First-principles data

Compound; Method; Remark; Migration barrier of the pair of substitutional S and a vacancy on Ir sites [eV]
sulfur diffusion in the Ir lattice; RPBE+D4; the same calculation in r2SCAN missed its lab check; 1.95